DFT results

formula; symmetry; system; theory; remark; atomic volume [Å³/atom]
CoGe (cobalt monogermanide); P63/mmc, no. 194; started as wurtzite; r²SCAN; -; 16.0
MgTaCo6; P4/mmm; -; r²SCAN; -; 12.1
Ga3FeSc3Ge2; P-62m, no. 189; +2% biaxial strain in the (10-10) plane; SevenNet-l3i5 (machine-learned potential); -; 17.4
CdCu2GeTe4; C2, no. 5; -; GGA-PBEsol; -; 28.2
NiIn5; I4/mcm; -; MACE-MPA-0 (machine-learned potential); -; 22.9
HfZrSr2O6; P21/c, no. 14; -; r²SCAN; -; 13.8
SnCd2S3; C2/c, no. 15; -; r²SCAN; -; 21.7
VZr8; I4/mmm, no. 139; -; r²SCAN; "not the ground state; doubtful"; 22.0
ScAg5As; P4/mmm; -; SCAN+rVV10; -; 18.8
CoCuAl6; P-6m2; -; DFT-LDA; -; 14.0
SrAuAgO2; C2/c, no. 15; -; MACE-MPA-0 (machine-learned potential); -; 17.8
InAg2RhLa4; R-3m, no. 166; -; r²SCAN; -; 27.1
Ag6TiY2; P6/mmm, no. 191; -; MACE-MPA-0 (machine-learned potential); -; 21.0
Nb3Ru4In; R-3m; -; HSE12s; -; 15.5
Pd12Mn3Mo; P4/mmm, no. 123; at 6 GPa; PET-OMat-S (machine-learned potential); -; 14.6
Al4GaB3As8; Cm, no. 8; -; SevenNet-0 (machine-learned potential); -; 19.7
NbFeGe2; Pmmn, no. 59; spins parallel; WC; -; 15.1
RbKAgAs; P21/m; -; HSE; -; 32.1
InGa3As3Bi; R3m; -; MACE-MPA-0 (machine-learned potential); -; 27.1
Bi3Te2S2; C2/m, no. 12; -; GGA-PBEsol; -; 32.4
Pt5Mn; Cmmm, no. 65; -; MACE-MPA-0 (machine-learned potential); -; 15.3
Rh3Zr2Y2; R-3m, no. 166; -1% biaxial strain in the (0001) plane; r²SCAN; -; 21.3
Ti4MnPd3; P4/mmm; -; r²SCAN; -; 14.8
MgIr2Pb2; Pmmn; -; GGA-PBEsol; -; 20.1